Simulation summary

(101)-oriented Y2Ba3O6 surface (I4/mmm, tetragonal), 4.3 Å thick film
functional: vdW-DF3-opt1
EA: 1.82 eV